Computed values

Compound, Symmetry, Method, Remark, Energy of mixing from TiB2 and HfB2 in the P6/mmm structure [meV/atom]
HfTi2B6, "R-3m, #166", MS2, doubtful: it includes the strain energy of another functional's geometry, 21.82